Simulation summary

amorphous InGaZnO4 of low density (5.24 g/cm³), Zn atom (neighbours O at 1.98, 2.04, 2.09 and 2.14 Å; nearest metal Zn at 2.90 Å; 1.67 Å from the defect) at an O vacancy (charge +2; the missing O was bonded to 2 Ga and 1 Zn; nearest metals Zn at 1.7 Å, Ga at 2.6 Å, Ga at 2.8 Å, Ga at 3.6 Å and Ga at 3.7 Å) | HSE06 ΔSCF on r²SCAN geometries (remark: not checked against measurements; a learned potential made the glass; includes a lasting rearrangement of the glass; without the cell's charged background, about 0.2 eV higher per unit of positive charge) | Zn 2p core-level binding energy shift relative to the Zn average in the defect-free film 0.88 eV